{"compound": "K2Pd2PtTe4", "space_group": "C2/m", "method": "PBEsol", "G_VRH [GPa]": 5.33, "polycrystalline Young's modulus (Hill) [GPa]": 14.55, "maximum zone-centre phonon frequency ω_max of the modelled cell [cm^-1]": 218.9, "ν_VRH": 0.365, "polycrystalline P-wave velocity [km/s]": 2.001, "polycrystalline transverse sound velocity [km/s]": 0.923}